Simulation summary

Zn2Sb2O7 [C2/m] / GW (G0W0@HSE06) / calculated band gap 4.35 eV
GaAl3BP5 [R3m] / r2SCAN meta-GGA / effective mass of electrons 0.21 m₀